Simulation summary

The recoil ejection of O from the surface of bare α-Al2O3 (1-102) slab (O atom 0.92 Å below the topmost atom, with 4 O-Al bonds to the surface, 13.66 eV recoil along the outward surface normal, 1.22 nm² cell, 0 K, single trajectory) was studied in r²SCAN molecular dynamics, where its peak pull-back force F_max(O) equals 4.80 eV/Å, its vertical rise Δz of O at maximum force equals 1.61 Å, its emission angle with respect to the normal at the moment the oxygen escapes the surface equals 21 deg, its in-plane Ek of the O recoil as it escapes the surface equals 0.05 eV, its kinetic energy of the substrate when O clears the surface equals 1.26 eV and its maximum substrate atom displacement at the moment of O escape equals 1.01 Å.
The recoil ejection of O from the surface of fluorinated bixbyite Y2O3(111), with 9.3 F per nm² (O atom 0.35 Å below the topmost atom, with 3 O-Y bonds to the surface, 10.97 eV recoil along the outward surface normal, 1.94 nm² cell, 0 K, single trajectory) was studied in r²SCAN molecular dynamics, where its peak pull-back force F_max(O) equals 5.08 eV/Å, its vertical rise Δz of O at maximum force equals 1.16 Å, its emission angle with respect to the normal at the moment the oxygen escapes the surface equals 13 deg, its in-plane Ek of the O recoil as it escapes the surface equals 0.08 eV, its kinetic energy of the substrate when O clears the surface equals 0.30 eV and its maximum substrate atom displacement at the moment of O escape equals 0.24 Å.
The recoil ejection of O from the surface of bare (10-10) surface of wurtzite ZnO (PKA: outermost O, 3 O-Zn bonds to the surface, recoil energy 9.661 eV at polar angle 50° from the outward normal, random unblocked azimuth, 1.34 nm² cell, 0 K, single MD trajectory) was studied in r²SCAN molecular dynamics (remark: may be off, as the trajectory didn't conserve energy well), where its peak pull-back force F_max(O) equals 3.32 eV/Å, its vertical rise Δz of O at maximum force equals 1.14 Å, its emission angle with respect to the normal at the moment the oxygen escapes the surface equals 70 deg, its in-plane Ek of the O recoil as it escapes the surface equals 2.71 eV, its kinetic energy of the substrate when O clears the surface equals 0.49 eV and its maximum substrate atom displacement at the moment of O escape equals 0.27 Å.